Calculations on the reaction Al(CH3)* + H* → Al* + CH4* on Ru(0001) with rev-vdW-DF2 yield a d(Al–C) at the transition state for the bond being cleaved of 2.16 Å, a C-H separation at the saddle point for the nascent bond of 1.47 Å, a rigid-slab imaginary frequency at the first-order saddle point, given as a positive number of 1331 cm⁻¹, a net adsorbate charge at the transition state from Bader analysis of 1.11 e and a zero-point energy correction to the forward activation energy of -0.03 eV.